First-principles data

crystal & space group & case & functional & near-Fermi-level density of states (DOS, window half-width ≈ 0.4 eV) [states/eV per atom] \\
\hline
LaPd4ZnAl2 & R-3m & neutral Zn-on-Al antisite, 32-atom cell & PBEsol & 0.469 \\